{"compound": "monoclinic As3 Nb4 P3 Ta2", "space_group": "Cm", "system": "V_Nb⁰ center (site 4 of 4), 36-atom supercell", "method": "r²SCAN", "mean radial displacement of the defect's first coordination shell (positive outward) [angstrom]": -0.016, "maximum host-atom displacement [angstrom]": 0.104}
{"compound": "Zr4PtCu", "space_group": "P4/mmm", "system": "neutral Cu vacancy, 24-atom cell", "method": "r²SCAN", "mean radial displacement of the defect's first coordination shell (positive outward) [angstrom]": -0.047, "maximum host-atom displacement [angstrom]": 0.047}
{"compound": "cubic Co7 Cr1", "space_group": "Fm-3m", "system": "V_Cr⁰ center, 32-atom supercell", "method": "r²SCAN", "mean radial displacement of the defect's first coordination shell (positive outward) [angstrom]": -0.063, "maximum host-atom displacement [angstrom]": 0.063}
{"compound": "triclinic Se5 Sn5 Te1", "space_group": "P-1", "system": "Se_Sn⁰ center (site 1 of 3), 33-atom supercell", "method": "r²SCAN", "mean radial displacement of the defect's first coordination shell (positive outward) [angstrom]": 0.006, "maximum host-atom displacement [angstrom]": 0.341}